Computed values

DFT-PBE gives ordered Nb0.5Ta0.5 (P4/mmm) a DOS within ~0.2 eV of EF of 1.233 states/eV per atom.
DFT (r2SCAN) gives Ge2SiC (P-4m2) a DOS within ~0.2 eV of EF of 0.049 states/eV per atom.
rev-vdW-DF2 gives Ni2AsCl (P4mm) (in the Cu2AsCl lattice) a DOS within ~0.2 eV of EF of 0.979 states/eV per atom and a mean Fermi velocity ⟨vF⟩ of 1.897 10⁵ m/s.
DFT-PBEsol predicts that hafnium tantalum niobium nitride (HfTaNbN3) (P3m1) has a DOS within ~0.2 eV of EF of 0.379 states/eV per atom.
optB88-vdW predicts that HgSnAsBi (R3m) has a DOS within ~0.2 eV of EF of 0.380 states/eV per atom.
DFT-PBEsol predicts that platinum germanide (PtGe) (F-43m) has a DOS within ~0.2 eV of EF of 0.425 states/eV per atom, a mean Fermi velocity ⟨vF⟩ of 9.457 10⁵ m/s, a C11 of 113.9 GPa, a C12 of 115.7 GPa and a C44 of -4.48 GPa.
DFT (LDA) gives Be5Sc (P6/mmm) a DOS within ~0.2 eV of EF of 0.283 states/eV per atom.
DFT (r2SCAN) gives Na (I4/mmm) a DOS within ~0.2 eV of EF of 0.442 states/eV per atom, a mean Fermi velocity ⟨vF⟩ of 11.20 10⁵ m/s, a C11 of 7.98 GPa, a C12 of 8.23 GPa, a C13 of 6.58 GPa and a C33 of 10.58 GPa.